First-principles data

Within DFT-LDA, cesium antimony iodide [P-3m1] (+2.4% biaxial strain in (0001), no Poisson relaxation) is found to have a computed min. direct gap of 1.567 eV.